4H-SiC (P63mc) with Sn on 2.78% of the C sites (1.3×10²¹ cm⁻³), periodic array of neutral dopants, site beside 4 Si (hexagonal), at the undoped r2SCAN lattice, site symmetry 3m, no spin-orbit coupling; HSE06 on r2SCAN geometries (remark: not checked against measurements; another form is close in energy, and other methods may prefer it; the valence band edge is ill-defined); calculated mean energy of the third-lowest impurity band in the gap (above the valence band edge): 1.19 eV; calculated bottom of the third-lowest impurity band in the gap (above the valence band edge): 0.820 eV; calculated top of the third-lowest impurity band in the gap (above the valence band edge): 1.41 eV; filling of the third-lowest impurity band in the gap: 100 %; share on Sn of the third-lowest impurity band in the gap: 34 %; share on Sn's neighbors of the third-lowest impurity band in the gap: 21 %
GeH4 adsorbed on bare Pt(111), coverage 0.94 per nm², reacted: split into GeH (on Pt) and 3 × H (on Pt), 3 Ge-H bonds opened; r2SCAN+rVV10; net Bader charge on the adsorbate's original atoms: 0.61 e; work function change on adsorption: -0.66 eV
indium gallium zinc oxide (InGaZnO₄) (P2/m), vacancy on the O sublattice next to H at an interstitial site (V_O–Hᵢ), with its cations ordered, in its lowest form at each charge; r2SCAN (remark: not checked against measurements); relaxation volume (charge +1, Fermi level at the valence band top): 0.4 Å³; relaxation volume (charge +1, Fermi level at the conduction band bottom): 3.6 Å³; slope of the formation energy with tensile biaxial strain in the (001) plane (charge +1, Fermi level at the valence band top): 79 meV/%; slope of the formation energy with tensile strain under uniaxial stress along [100] (charge +1, Fermi level at the valence band top): 9 meV/%
the gas-phase reaction Zr(NMe2)3(hmds) → Zr(NMe2)3 + hmds, hmds: bis(trimethylsilyl)amido; a collision-limit estimate on ωB97M-V//PBE0-D3(BJ) (remark: not checked against measurements); log10 of an upper bound on the high-pressure rate constant in s⁻¹ (200 °C): -30.2; log10 of an upper bound on the high-pressure rate constant in s⁻¹ (300 °C): -21.2; log10 of an upper bound on the high-pressure rate constant in s⁻¹ (400 °C): -14.9